DFT results

Q: What does DFT-PBEsol give for the (001) face of clinopyroxene FeNaGe₂O₆ (10.5 Å film) (remark: not the ground state)?
A: The net magnetic moment μ is 0.48 μB per atom.

Task: estimate the DFT-r2SCAN result for Au₂Ag₄Pd₃Mn₂ (C2/m).
Answer: net magnetic moment μ 0.82 μB per atom

Q: What does DFT-PBEsol give for the (010) face of Ni₂Co₂Ru₃ (Cm) (5.1 Å film)?
A: The net magnetic moment μ is 0.50 μB per atom.

Task: estimate the DFT-r2SCAN result for RuCu₃Ni₂Pt₂ (I4mm).
Answer: net magnetic moment μ 0.48 μB per atom

Q: What does DFT (LDA) give for KRbCo4Se4 (Cmmm)?
A: The net magnetic moment μ is 0.30 μB per atom.

Task: estimate the r2SCAN+rVV10 result for RbNa2NiO2 (I4/mmm).
Answer: net magnetic moment μ 0.17 μB per atom

Q: What does DFT-PBEsol give for Rh₄FeSi₂ (R3̄m)?
A: The net magnetic moment μ is 0.58 μB per atom.

Task: estimate the DFT-r2SCAN result for NdNaSe₂ (R3̄m) (remark: doubtful: the cell isn't fully relaxed).
Answer: net magnetic moment μ 0.75 μB per atom

Q: What does DFT-r2SCAN give for the (010) surface of Mn2ZrWO8 (Cmmm) (7.0 Å film) (remark: not the ground state)?
A: The net magnetic moment μ is 0.67 μB per atom.

Q: What does DFT-r2SCAN give for the (100) face of CoRh (I4₁/amd) (5.4 Å film)?
A: The net magnetic moment μ is 1.60 μB per atom.

Q: What does DFT-r2SCAN give for Ni₂Pd₈Fe (C2/m)?
A: The net magnetic moment μ is 0.72 μB per atom.

Task: estimate the DFT-HSE06 result for the (100) face of CoIr₈ (I4/mmm) (8.0 Å film).
Answer: net magnetic moment μ 0.26 μB per atom

Task: estimate the DFT-PBEsol result for Sc3MnRu2 (P4/mmm).
Answer: net magnetic moment μ 0.51 μB per atom

Task: estimate the HISS result for the (100) face of Ni₈Pt₂Fe (C2/m) (6.2 Å film) (remark: doubtful: the cells may be in different spin or electronic states, so their differences needn't come from the stated change).
Answer: net magnetic moment μ 1.02 μB per atom

Q: What does DFT-r2SCAN give for the (100) face of CrWB₂ (I4₁md) (4.5 Å film) (remark: doubtful)?
A: The net magnetic moment μ is 0.21 μB per atom.

Task: estimate the DFT-r2SCAN result for Cu₄Pt₅Co (P4/mmm).
Answer: net magnetic moment μ 0.27 μB per atom

Task: estimate the r2SCAN+rVV10 result for MnScSi (P4/nmm).
Answer: net magnetic moment μ 0.81 μB per atom

Q: What does DFT (LDA) give for CoPtCu (I4mm)?
A: The net magnetic moment μ is 0.66 μB per atom.

Q: What does DFT-HSE06 give for the (001) surface of Al2V2O7 (C2/c) (9.7 Å film)?
A: The net magnetic moment μ is 0.18 μB per atom.

Task: estimate the DFT-HSE06 result for Fe₂Ca₂O₄BrCl (Cm).
Answer: net magnetic moment μ 1.00 μB per atom

Q: What does DFT-PBEsol give for the (0001) face of Cu₃Pd₃Cr (P6₃/m) (6.6 Å film) (remark: not the ground state)?
A: The net magnetic moment μ is 0.56 μB per atom.

Task: estimate the HISS result for ZnAgGd₂ (P4/mmm).
Answer: net magnetic moment μ 3.76 μB per atom

Task: estimate the HISS result for the (010) face of Ni₅Ru (Pmmn) (11.2 Å film).
Answer: net magnetic moment μ 1.11 μB per atom

Task: estimate the DFT-r2SCAN result for Cu₃Co₂ (C2/m).
Answer: net magnetic moment μ 0.70 μB per atom